crystal	space group	case	method	result
Mn2Ni3Ag	P4/mmm	-	MS1	calculated E$_{gap}$ 0.00 eV
tetragonal AlHf$_2$	I4/mcm	-	HSE06	formation energy from the elements -0.31 eV/atom
HgSn3Te3Se	Amm2	on the lattice of PbSn3Te3Se	LAK	density of states within about 0.2 eV of the Fermi energy 0.069 states/eV per atom
orthorhombic Cd$_3$MgSe$_2$S$_2$	Cmm2	-	LDA	hole effective mass (harmonic mean over directions) 0.305 mₑ; highest Gamma-point phonon wavenumber of the calculated cell 337.4 cm^-1; energy relative to the composition-weighted average of MgCd$_3$S$_4$ and MgCd$_3$Se$_4$ in their P-43m forms 5.726 meV per atom
orthorhombic CdHf$_2$N	Cmcm	-	r²SCAN	calculated E$_{gap}$ 0.00 eV
trigonal ZrHf$_4$S$_6$Se$_4$	P3m1	-	PET-MAD-S 1.6+D3(BJ) (machine-learned potential)	lowest ω$_{opt}$(Γ) (< 0 if imaginary) 11.88 cm^-1
HfMoB4	P6/mmm	-	r²SCAN	bulk modulus 287 GPa
tetragonal In$_4$NPAs$_2$	I-4	-	SG4	formation energy from the elements -0.03 eV/atom
monoclinic BiScKCsTe$_4$	P2/m	-	LMBJ	calculated E$_g$ (direct) 1.909 eV
Mg6ZnO7	R-3m	-	r²SCAN	lattice parameter a 2.975 Å; c 50.99 Å; D$_{calc}$ 4.118 g/cm3; avg. NN distance r$_{NN}$ 2.099 Å
GaAlAsSb	Pmc21	-0.5% biaxial strain in the (100) plane	HSE06	calculated E$_{gap}$ 0.89 eV
tetragonal Cu$_3$Al$_2$Mo$_3$	P-4m2	-	r²SCAN	D$_{calc}$ 7.932 g/cm3; avg. NN distance r$_{NN}$ 2.616 Å; lattice parameter a 3.889 Å; c 7.369 Å; avg. NN distance at the Al site (12 neighbors) 2.703 Å